Simulation summary

InGaZnO4 with an amorphous structure, In atom (bonded to 5 O; 3.91 Å from the defect) at an O vacancy holding two H (charge +2; as one H on metal and a hydroxyl; the missing O was bonded to 1 In, 1 Ga and 1 Zn; nearest metals Zn at 1.9 Å, Ga at 2.0 Å, In at 2.5 Å, Ga at 2.7 Å and Ga at 3.1 Å) by r²SCAN (remark: such values missed their lab check, which had only other elements; a learned potential made the glass) => C_Q(¹¹⁵In) 267 MHz, η_Q 0.22